DFT results

amorphous In-Ga-Zn-O (In:Ga:Zn = 1:2:1), Ga atom (with a share of the trapped electrons; neighbours O at 1.86, 1.98 and 1.99 Å; nearest metal Zn at 2.36 Å; 3.17 Å from the defect) at interstitial H (charge -1; as a hydroxyl; nearest metals Zn at 2.2 Å, Ga at 2.2 Å, In at 2.7 Å, Zn at 2.8 Å and Ga at 3.1 Å)
functional: DFT (r2SCAN)
remark: such values missed their lab check; a learned potential made the glass; metals trap two of the electrons, and in HSE06 such forms are almost never as stable as charge +1
⁷¹Ga NMR quadrupolar coupling parameter C_Q: -27.4 MHz
quadrupolar asymmetry parameter η_Q: 0.77

a-InGaO (In:Ga = 1:2), Ga atom (bonded to 4 O; 3.29 Å from the defect) at an O vacancy (charge 0; the missing O was bonded to 2 In and 2 Ga; nearest metals In at 1.8 Å, Ga at 2.1 Å, Ga at 2.1 Å, In at 2.6 Å and Ga at 3.3 Å)
functional: HSE06 on r2SCAN geometries
remark: such values missed their lab check; a learned potential made the glass
⁷¹Ga NMR quadrupolar coupling parameter C_Q: 13.6 MHz

amorphous In-Ga-Zn-O (In:Ga:Zn = 4:1:1), Ga atom (neighbours O at 1.84, 1.85 and 1.87 Å; H at 1.59 Å; nearest metal Ga at 3.27 Å; 1.59 Å from the defect) at an O vacancy holding one H (charge +1; as H on metal; the missing O was bonded to 2 In and 1 Ga; nearest metals Ga at 1.7 Å, In at 2.4 Å, In at 2.6 Å, In at 3.3 Å and In at 3.6 Å)
functional: DFT (r2SCAN)
remark: such values missed their lab check; a learned potential made the glass; the sign means little, as η is near 1
⁷¹Ga NMR quadrupolar coupling parameter C_Q: 9.0 MHz
quadrupolar asymmetry parameter η_Q: 0.95

a-GaZnO (Ga:Zn = 5:1), Ga atom (bonded to 4 O at 1.78 to 1.92 Å), defect-free, melt-quenched sample 3
functional: DFT (r2SCAN)
remark: such values missed their lab check; a learned potential made the glass
⁷¹Ga NMR quadrupolar coupling parameter C_Q: 26.3 MHz
quadrupolar asymmetry parameter η_Q: 0.34